{"compound": "Sr2(O2)F2", "space_group": "C2/m", "method": "diffusion Monte Carlo on cohesion (with LDA's fixed nodes)", "cohesive energy by diffusion Monte Carlo [eV per atom]": 4.91}